DFT (r2SCAN) run on Ti5Ge3C in P63/mcm finished: plasma frequency = 2.64 eV, rms Fermi velocity = 2.50 ×10⁵ m/s, resistivity times mean free path = 18.7 ×10⁻¹⁶ Ω m², lowest plasma frequency = 2.28 eV, highest plasma frequency = 3.23 eV, resistivity times mean free path along best axis = 12.6 ×10⁻¹⁶ Ω m²
DFT (r2SCAN) run on Mg5RhAu2 in Pbam finished: plasma frequency = 4.67 eV, rms Fermi velocity = 7.24 ×10⁵ m/s, resistivity times mean free path = 17.8 ×10⁻¹⁶ Ω m², lowest plasma frequency = 4.12 eV, highest plasma frequency = 5.15 eV, resistivity times mean free path along best axis = 15.2 ×10⁻¹⁶ Ω m²